Computed values

Crystal; Symmetry; System; Theory; Static permittivity; lab value
rhombohedral indium(III) fluoride; R-3c; -; r2SCAN meta-GGA; 6.1; -
trigonal ScCu₂GaO₄; P-3m1; uniaxial strain ε = +0.8% along [0001]; GGA-PBEsol; 12.1; -
B1 cesium fluoride; -; -; DFT-LDA; 8.2; static permittivity 7.77 (NaCl structure, 200 K)
hexagonal Al₅C₃N; P6₃/mmc; uniaxial [0001] strain of +2%, laterally clamped; GGA-PBEsol; 21.3; -